Calculated properties

Formula  Symmetry  System  Functional  Remark  Result
VS(11-20) slab  P-6m2  6.2 Å thick  r2SCAN  doubtful  work function 3.9 eV
RuPtNiAl3(110) slab  P4mm  8.6 Å thick  HISS  -  density of states within about 0.2 eV of the Fermi level 0.181 states/eV per atom
Ta2Nb(100) slab  I4/mmm  6.6 Å thick  vdW-DF-cx  -  density of states within about 0.2 eV of the Fermi level 1.296 states/eV per atom
Cs2CaCdI6  -  (10-10) film, about 7 Å thick, with Br for the outermost I  HISS  -  calculated band gap 4.3 eV